Computed values

Compound & Symmetry & System & Functional & Remark & Magnetic moment per atom [μB/atom] \\
\hline
CrO$_6$Sr$_2$Ta & P4/mbm & antiferromagnetic order between adjacent (100) planes & PBEsol & - & 0.0 \\
Ag$_9$NiTa$_2$ & P4/mmm & - & r²SCAN & doubtful & 0.4 \\
AlCu$_4$Ni$_2$ & R3m & (0001) plane strained biaxially by -1.6% & PBEsol & - & 0.0 \\
Fe$_3$MnNiPd$_3$ & Pmm2 & (001) plane strained biaxially by +2.4% & PBEsol & - & 1.7 \\